We ran r²SCAN+SOC on electrons in BaGa2H2 (P-3m1) (remark: The undoped crystal's own electrons and holes change the coefficient by 10 μV/K or more up to 10²⁰ per cm³ at 300 K, up to 10²⁰ at 600 K and up to 10²⁰ at 900 K, and the second set's often at heavier doping and lower temperature too. Those values hang on the overlap, and on giving electrons and holes the same relaxation time. r2SCAN can close a real gap. HSE06 gives these bands no gap) and found that its (PF/τ)_max (300 K) is 5.2 ×10¹⁰ W/(m K² s), its (PF/τ)_max (600 K) is 20 ×10¹⁰ W/(m K² s) and its (PF/τ)_max (900 K) is 41 ×10¹⁰ W/(m K² s).